Calculated properties

Crystal & Method & Remark & Result \\
\hline
a single Cu adatom on Ta(110) with In in a quarter of its top layer & r2SCAN+rVV10 & the added element's arrangement is assumed & adatom–Ta bond length (shortest) at the lowest-barrier diffusion transition state 2.43 Å; h$_{TS}$ of the easiest hop (zero at the clean surface's outermost atom) 1.58 Å; Bader charge at the transition state for the most favourable hop -0.29 e; adatom local spin magnetic moment, magnitude, by Hirshfeld analysis at the saddle of the minimum-barrier hop 0.00 μ_B \\
Pt/θ-TaN(0001) (single adatom, clean Ta-terminated surface) & rev-vdW-DF2 & - & distance to the closest Ta atom at the energetically most favorable site 2.58 Å; adsorption height at the most stable site, measured from the clean surface's topmost atom 1.93 Å; Bader charge at the most stable site -0.91 e; absolute Hirshfeld spin moment of the adatom at its most stable site 0.00 μ_B \\